Calculated properties

At the r2SCAN+rVV10 level, NaLiS [P4/nmm] shows a ρ of 2.00 g cm⁻³, a formation energy with respect to competing phases of -16 meV/atom and an energy of cohesion of 3.35 eV/atom. At the r2SCAN+rVV10 level, KBS₂ [Immm] shows a ρ of 2.15 g cm⁻³, a formation energy with respect to competing phases of 71 meV/atom and an energy of cohesion of 4.29 eV/atom. At the r2SCAN+rVV10 level, YGeTe3 [R-3] shows a ρ of 5.38 g cm⁻³, a formation energy with respect to competing phases of 2 meV/atom and an energy of cohesion of 4.06 eV/atom. According to PBE, LuAlO₃ perovskite has a ρ of 8.12 g cm⁻³, a formation energy with respect to competing phases of 25 meV/atom and an energy of cohesion of 6.65 eV/atom. When LuAlO3 (Pnma) is measured, the density is 8.34 g/cm³ (perovskite, single crystal). According to r2SCAN, KCuMoS4 [C2] has a ρ of 3.09 g cm⁻³ and an energy of cohesion of 4.01 eV/atom. According to PBE, Sc₄NiAs [I422] has a ρ of 4.35 g cm⁻³, a formation energy with respect to competing phases of 90 meV/atom, an energy of cohesion of 4.63 eV/atom and a density of states at the Fermi energy of 1.49 per eV per atom. At the r2SCAN level, LaNi₈BeSi₄ [I4/mcm] shows a ρ of 7.16 g cm⁻³, a formation energy with respect to competing phases of 6 meV/atom, an energy of cohesion of 5.17 eV/atom and a density of states at the Fermi energy of 0.69 per eV per atom. At the r2SCAN+D4 level, C₄H₈N₂S₂ [C2/c] shows a ρ of 1.63 g cm⁻³ and a formation energy with respect to competing phases of 287 meV/atom. At the r2SCAN+rVV10 level, Si₉O₁₆(OH)₄ [C2] shows a ρ of 2.47 g cm⁻³, a formation energy with respect to competing phases of 18 meV/atom and an energy of cohesion of 6.00 eV/atom. At the r2SCAN level, Eu₂PdTl [P4/mmm] shows a ρ of 9.45 g cm⁻³, a formation energy with respect to competing phases of 53 meV/atom, an energy of cohesion of 3.20 eV/atom and a density of states at the Fermi energy of 0.93 per eV per atom. At the r2SCAN level, CuCrSe₂ [R3m] shows a ρ of 5.95 g cm⁻³, a formation energy with respect to competing phases of 37 meV/atom and an energy of cohesion of 3.69 eV/atom. At the r2SCAN level, Li₃MnRhO₅ [C2/m] shows a ρ of 4.93 g cm⁻³, a formation energy with respect to competing phases of 20 meV/atom and an energy of cohesion of 4.66 eV/atom. According to r2SCAN, TaRe2SiN2 [P-3m1] has a ρ of 13.18 g cm⁻³, a formation energy with respect to competing phases of 274 meV/atom, an energy of cohesion of 6.80 eV/atom and a density of states at the Fermi energy of 0.38 per eV per atom. At the r2SCAN+U+rVV10 level, Fr₂MnFeCl₆ [P3̄m1] shows a ρ of 4.54 g cm⁻³ and a formation energy with respect to competing phases of -1 meV/atom. According to r2SCAN, GeTc2O6 [P-31m] has a ρ of 6.80 g cm⁻³, a formation energy with respect to competing phases of 56 meV/atom and an energy of cohesion of 5.38 eV/atom. According to r2SCAN+rVV10, SrThBr₆ [R3̄] has a ρ of 4.57 g cm⁻³, a formation energy with respect to competing phases of 56 meV/atom and an energy of cohesion of 4.25 eV/atom.